When Cd6ZnSeTe6 (space group Cm) is calculated with Stillinger-Weber (force field), the shear modulus (VRH average) is 21.22 GPa, the VRH Young's modulus is 55.10 GPa, the Poisson's ratio (Voigt–Reuss–Hill average) is 0.298, the longitudinal acoustic velocity (polycrystalline average) is 3.555 km/s, the isotropic aggregate VS is 1.907 km/s and the Debye temperature ΘD from the average sound velocity is 199.3 K.
When Cs3NbAl2C3 (space group P-62m) is calculated with optB88-vdW (remark: doubtful: the gap is so narrow that the bands may be crossed or inverted), the calculated direct band gap is 0.362 eV.
We ran AM05 on Ba3WSe6 (space group Fm-3m) and found that its near-Fermi-level density of states (DOS, window half-width ≈ 0.2 eV) is 0.462 states/eV per atom.
When Ba2SnTiO6 (space group P4mm) is calculated with SevenNet-0 (machine-learned potential), the V/N is 14.1 Å³/atom.
We ran PBE on Al3GaSb2As2 (space group Fmm2) and found that its maximum first-shell As–neighbour separation r_max is 2.546 angstrom.
We ran PET-MAD-S 1.6+D3(BJ) (machine-learned potential) on Ag2In2SeTe3 (space group C2) (+2.4% equibiaxial strain in (001)) and found that its ΔE vs. the undeformed cell is 5.174 meV atom⁻¹ and its average in-plane stress (tensile positive) is 1.104 GPa.
When Sr2ZrSnO6 (space group I4/m) is calculated with rigid-ion Morse (force field), the softest optical mode frequency at q = 0 (negative if unstable) is -45.29 1/cm.
When InGaPAs (space group P3m1) (+1% biaxial strain in the (11-20) plane, other dimensions held) is calculated with PBE0@PBE, the calculated energy gap is 1.58 eV.
We ran r2SCAN on KY2CuS4 (space group Cmcm) and found that its calculated direct band gap is 1.252 eV.
We ran r2SCAN on PbZrN2 (space group P4/nmm) and found that its reciprocal of the direction-averaged inverse hole effective mass is 0.288 m_e.
When Mo3TaS8 (space group P-6m2) is calculated with PBE+D3(BJ), the V/N is 17.6 Å³/atom.
When matlockite (PbFCl) (-0.75% equibiaxial strain in (001)) is calculated with PBEsol (remark: without LO-TO splitting), the ω_max(Γ) is 287 1/cm.